Within HSE06 on r2SCAN+rVV10 geometries, Sb-doped 2H-MoSe₂ (P63/mmc, 6.25% of Se sites substituted, 2.0×10²¹ cm⁻³) (bulk layered crystal, periodic array of neutral dopants, at the undoped r2SCAN+rVV10 lattice, no spin-orbit coupling) (remark: not checked against measurements) is found to have a shift of the valence band edge on doping (aligned at the host's cores) of 0.181 eV, a spectral weight kept by the valence band edge of 94 %, a share of the valence band edge on Sb of 7.1 %, a shift of the conduction band edge on doping (aligned at the host's cores) of 0.029 eV, a spectral weight kept by the conduction band edge of 96 % and a share of the conduction band edge on Sb of 2.8 %.
α-Ga₂O₃ (R-3c) with a 3.12% Mo fraction on the Ga sublattice (1.3×10²¹ cm⁻³) (periodic array of neutral dopants, at the undoped r2SCAN lattice, no spin-orbit coupling) was studied in TASK on r2SCAN geometries (remark: not checked against measurements), where its shift of the valence band edge on doping (aligned at the host's cores) equals -0.033 eV, its spectral weight kept by the valence band edge equals 96 %, its share of the valence band edge on Mo equals 0.1 %, its spin splitting of the valence band edge (minority minus majority) equals 0.008 eV, its shift of the conduction band edge on doping (aligned at the host's cores) equals 0.097 eV and its spectral weight kept by the conduction band edge equals 97 %.
Within HSE06 on r2SCAN geometries, Si-doped cubic BN (F-43m) with 3.12% of the B sites substituted (2.7×10²¹ cm⁻³) (periodic array of neutral dopants, at the undoped r2SCAN lattice, no spin-orbit coupling) (remark: not checked against measurements) is found to have a shift of the valence band edge on doping (aligned at the host's cores) of -0.105 eV, a spectral weight kept by the valence band edge of 99 %, a share of the valence band edge on Si of 0.6 %, a shift of the conduction band edge on doping (aligned at the host's cores) of -0.390 eV, a spectral weight kept by the conduction band edge of 98 % and a share of the conduction band edge on Si of 9.4 %.
bromine-doped cubic-phase ZnS (F-43m) (Br on 3.12% of S sites, 8.0×10²⁰ Br atoms per cm³) (periodic array of neutral dopants, at the undoped r2SCAN lattice, no spin-orbit coupling) was studied in LAK on r2SCAN geometries (remark: not checked against measurements), where its shift of the valence band edge on doping (aligned at the host's cores) equals -0.051 eV, its spectral weight kept by the valence band edge equals 97 %, its share of the valence band edge on Br equals 0.9 %, its shift of the conduction band edge on doping (aligned at the host's cores) equals -0.056 eV, its spectral weight kept by the conduction band edge equals 99 % and its share of the conduction band edge on Br equals 1.2 %.
γ-InSe (R3m) with Zn on 2% of the In sites (3.4×10²⁰ cm⁻³) (bulk layered crystal, periodic array of neutral dopants, site beside 3 Se and 1 In (in its layer's lower half, along z), at the undoped r2SCAN+rVV10 lattice, site symmetry 3m, no spin-orbit coupling) was studied in LAK on r2SCAN+rVV10 geometries (remark: not checked against measurements; another form is close in energy, and other methods may prefer it), where its shift of the valence band edge on doping (aligned at the host's cores) equals 0.073 eV, its spectral weight kept by the valence band edge equals 95 %, its share of the valence band edge on Zn equals 1.6 %, its shift of the conduction band edge on doping (aligned at the host's cores) equals 0.033 eV, its spectral weight kept by the conduction band edge equals 99 % and its share of the conduction band edge on Zn equals 0.4 %.
the F-43m AlSb host with tellurium incorporated at 3.12% of the antimony lattice positions (5.4×10²⁰ cm⁻³) (periodic array of neutral dopants, at the undoped r2SCAN+rVV10 lattice, no spin-orbit coupling) was studied in DFT (r2SCAN) (remark: not checked against measurements), where its shift of the valence band edge on doping (aligned at the host's cores) equals -0.055 eV, its spectral weight kept by the valence band edge equals 99 %, its share of the valence band edge on Te equals 1.4 %, its shift of the conduction band edge on doping (aligned at the host's cores) equals -0.052 eV, its spectral weight kept by the conduction band edge equals 94 % and its share of the conduction band edge on Te equals 4.3 %.
Within TASK on r2SCAN geometries, InSb (F-43m) with C on 1.56% of the In sites (2.3×10²⁰ cm⁻³) (periodic array of neutral dopants, at the undoped r2SCAN+rVV10 lattice, no spin-orbit coupling) (remark: not checked against measurements) is found to have a shift of the valence band edge on doping (aligned at the host's cores) of -0.012 eV, a spectral weight kept by the valence band edge of 97 % and a share of the valence band edge on C of 0.2 %.
Within TASK on r2SCAN geometries, α-Ga₂O₃:Ti (R-3c) with 1.56% of Ga replaced by Ti (6.5 × 10^20 cm^-3) (periodic array of neutral dopants, at the undoped r2SCAN lattice, site symmetry 1, no spin-orbit coupling) (remark: not checked against measurements; another form is close in energy, and other methods may prefer it) is found to have a shift of the valence band edge on doping (aligned at the host's cores) of -0.008 eV, a spectral weight kept by the valence band edge of 99 %, a share of the valence band edge on Ti of 0.1 %, a spin splitting of the valence band edge (minority minus majority) of 0.000 eV, a shift of the conduction band edge on doping (aligned at the host's cores) of 0.052 eV and a spectral weight kept by the conduction band edge of 99 %.